LAK on r2SCAN geometries gives a Ga atom (bonded to 4 O at 1.82 to 1.88 Å) in reduced-density amorphous InGaZnO4 (ρ = 5.24 g cm⁻³) (defect-free, quenched sample 8) (remark: such values missed their lab check; a learned potential made the glass; the sign means little, as η is near 1) a quadrupole coupling C_Q of ⁷¹Ga of -8.2 MHz.
HSE06 on r2SCAN geometries gives a Ga atom (bonded to 4 O; 3.20 Å from the defect) at interstitial H (charge -1; as H on metal; nearest metals Zn at 1.7 Å, Zn at 1.7 Å, Ga at 2.5 Å, Zn at 3.0 Å and Ga at 3.2 Å) in amorphous multicomponent oxide with In, Ga and Zn cations in a mole ratio of 1:1:2 (remark: such values missed their lab check; a learned potential made the glass; usually not the lowest form at this charge) a quadrupole coupling C_Q of ⁷¹Ga of -12.5 MHz.
DFT-r2SCAN gives a Ga atom (bonded to 5 O at 1.86 to 2.11 Å) in amorphous gallium zinc oxide with an atomic Ga:Zn ratio of 1:1 (defect-free, quenched sample 1) (remark: such values missed their lab check; a learned potential made the glass) a quadrupole coupling C_Q of ⁷¹Ga of -11.3 MHz and a field-gradient asymmetry η of 0.57.
HSE06 on r2SCAN geometries gives a Ga atom (neighbours O at 1.82, 1.83 and 1.89 Å; H at 1.72 Å; nearest metal Ga at 3.03 Å; 1.72 Å from the defect) at an O vacancy holding one H (charge +1; as H on metal; the missing O was bonded to 1 Ga and 2 Zn; nearest metals Ga at 1.9 Å, Zn at 2.0 Å, Zn at 2.3 Å, In at 3.0 Å and Ga at 3.4 Å) in amorphous multicomponent oxide with In, Ga and Zn cations in a mole ratio of 5:1:3 (remark: such values missed their lab check; a learned potential made the glass) a quadrupole coupling C_Q of ⁷¹Ga of 21.9 MHz and a field-gradient asymmetry η of 0.47.
LAK on r2SCAN geometries predicts that a Ga atom (bonded to 4 O; 3.61 Å from the defect) at an O vacancy holding one H (charge +1; as H on metal; the missing O was bonded to 1 In, 1 Ga and 2 Zn; nearest metals Ga at 1.8 Å, Zn at 1.9 Å, In at 2.4 Å, Zn at 2.6 Å and Ga at 3.6 Å) in amorphous In-Ga-Zn oxide (In:Ga:Zn = 1:3:2) (remark: such values missed their lab check; a learned potential made the glass) has a quadrupole coupling C_Q of ⁷¹Ga of 28.0 MHz.
DFT-r2SCAN predicts that a Ga atom (bonded to 5 O; 3.94 Å from the defect) at an O vacancy holding one H (charge -1; as H on metal; the missing O was bonded to 1 In and 3 Ga; nearest metals In at 2.0 Å, Ga at 2.1 Å, Ga at 2.2 Å, Ga at 2.4 Å and Ga at 3.2 Å) in amorphous indium gallium oxide with an atomic In:Ga ratio of 1:2 (remark: such values missed their lab check; a learned potential made the glass; metals trap two of the electrons, and in HSE06 such forms are almost never as stable as charge +1) has a quadrupole coupling C_Q of ⁷¹Ga of 18.6 MHz and a field-gradient asymmetry η of 0.75.
LAK on r2SCAN geometries gives a Ga atom (bonded to 4 O; 3.31 Å from the defect) at interstitial H (charge +1; as a hydroxyl; nearest metals In at 2.8 Å, Ga at 2.9 Å, In at 2.9 Å, In at 3.1 Å and In at 3.1 Å) in amorphous indium gallium oxide with an atomic In:Ga ratio of 3:1 (remark: such values missed their lab check; a learned potential made the glass; includes a lasting rearrangement of the glass) a quadrupole coupling C_Q of ⁷¹Ga of -10.8 MHz.
LAK on r2SCAN geometries gives a Ga atom (neighbours O at 1.83, 1.83, 1.85 and 1.89 Å; nearest metal Ga at 3.06 Å; 2.13 Å from the defect) at an O vacancy (charge +2; the missing O was bonded to 3 In and 1 Ga; nearest metals In at 2.1 Å, Ga at 2.1 Å, In at 2.4 Å, In at 2.7 Å and Ga at 3.1 Å) in amorphous indium gallium oxide with an atomic In:Ga ratio of 2:1 (remark: such values missed their lab check; a learned potential made the glass; the sign means little, as η is near 1) a quadrupole coupling C_Q of ⁷¹Ga of -9.1 MHz and a field-gradient asymmetry η of 0.95.
LAK on r2SCAN geometries gives a Ga atom (bonded to 5 O; 3.29 Å from the defect) at interstitial H (charge +1; as a hydroxyl; nearest metals Ga at 2.4 Å, In at 2.6 Å, Ga at 2.9 Å, In at 3.0 Å and In at 3.2 Å) in amorphous indium gallium oxide with an atomic In:Ga ratio of 1:1 (remark: such values missed their lab check; a learned potential made the glass) a quadrupole coupling C_Q of ⁷¹Ga of -19.8 MHz.
DFT-r2SCAN gives a Ga atom (bonded to 4 O at 1.79 to 1.89 Å) in amorphous multicomponent oxide with In, Ga and Zn cations in a mole ratio of 1:3:6 (defect-free, quenched sample 3) (remark: such values missed their lab check; a learned potential made the glass) a quadrupole coupling C_Q of ⁷¹Ga of -15.7 MHz and a field-gradient asymmetry η of 0.46.
DFT-r2SCAN predicts that a Ga atom (bonded to 5 O at 1.85 to 2.07 Å) in amorphous multicomponent oxide with In, Ga and Zn cations in a mole ratio of 2:2:1 (defect-free, quenched sample 3) (remark: such values missed their lab check; a learned potential made the glass) has a quadrupole coupling C_Q of ⁷¹Ga of -15.2 MHz and a field-gradient asymmetry η of 0.71.
LAK on r2SCAN geometries predicts that a Ga atom (neighbours O at 1.79, 1.85, 1.94 and 2.07 Å; nearest metal Ga at 3.01 Å; 2.43 Å from the defect) at an O vacancy (charge +2; the missing O was bonded to 3 Ga; nearest metals Ga at 2.4 Å, Ga at 2.5 Å, Ga at 2.6 Å, Ga at 3.5 Å and Ga at 3.5 Å) in glassy Ga2O3 (remark: such values missed their lab check; a learned potential made the glass; includes a lasting rearrangement of the glass) has a quadrupole coupling C_Q of ⁷¹Ga of 53.4 MHz and a field-gradient asymmetry η of 0.61.
DFT-r2SCAN gives a Ga atom (neighbours O at 1.82, 1.83, 1.88 and 2.03 Å; nearest metal Ga at 2.73 Å; 1.92 Å from the defect) at an O vacancy (charge +2; the missing O was bonded to 3 Ga and 1 Zn; nearest metals Ga at 1.9 Å, Zn at 2.4 Å, Ga at 2.4 Å, Ga at 2.5 Å and Ga at 3.2 Å) in amorphous Ga-Zn oxide (Ga:Zn = 5:1) (remark: such values missed their lab check; a learned potential made the glass) a quadrupole coupling C_Q of ⁷¹Ga of 40.9 MHz and a field-gradient asymmetry η of 0.26.
HSE06 on r2SCAN geometries predicts that a Ga atom (bonded to 4 O; 3.92 Å from the defect) at an O vacancy holding one H (charge +1; as H on metal; the missing O was bonded to 3 Ga; nearest metals Ga at 2.0 Å, Ga at 2.2 Å, Ga at 2.7 Å, Ga at 3.0 Å and Ga at 3.3 Å) in amorphous indium gallium oxide with an atomic In:Ga ratio of 1:5 (remark: such values missed their lab check; a learned potential made the glass; includes a lasting rearrangement of the glass) has a quadrupole coupling C_Q of ⁷¹Ga of 19.5 MHz.
HSE06 on r2SCAN geometries gives a Ga atom (bonded to 5 O; 3.90 Å from the defect) at an O vacancy holding one H (charge -1; as H on metal; the missing O was bonded to 3 In; nearest metals Ga at 1.6 Å, In at 2.1 Å, In at 2.1 Å, In at 2.2 Å and In at 3.9 Å) in amorphous multicomponent oxide with In, Ga and Zn cations in a mole ratio of 10:1:1 (remark: such values missed their lab check; a learned potential made the glass; it may ionize in a larger cell; metals trap two of the electrons, and in HSE06 such forms are almost never as stable as charge +1) a quadrupole coupling C_Q of ⁷¹Ga of -23.6 MHz.
DFT-r2SCAN gives a Ga atom (bonded to 5 O; 3.43 Å from the defect) at an O vacancy holding two H (charge +2; as one H on metal and a hydroxyl; the missing O was bonded to 1 In and 2 Ga; nearest metals Ga at 1.6 Å, Ga at 2.0 Å, In at 2.6 Å, Ga at 3.2 Å and Ga at 3.3 Å) in amorphous multicomponent oxide with In, Ga and Zn cations in a mole ratio of 1:4:1 (remark: such values missed their lab check; a learned potential made the glass; the sign means little, as η is near 1) a quadrupole coupling C_Q of ⁷¹Ga of -15.7 MHz and a field-gradient asymmetry η of 0.95.
LAK on r2SCAN geometries gives a Ga atom (bonded to 4 O; 2.97 Å from the defect) at an O vacancy (charge +2; the missing O was bonded to 1 In and 3 Zn; nearest metals In at 1.6 Å, Zn at 2.5 Å, Zn at 2.5 Å, Zn at 2.7 Å and Ga at 3.0 Å) in amorphous multicomponent oxide with In, Ga and Zn cations in a mole ratio of 1:1:4 (remark: such values missed their lab check; a learned potential made the glass) a quadrupole coupling C_Q of ⁷¹Ga of 9.2 MHz.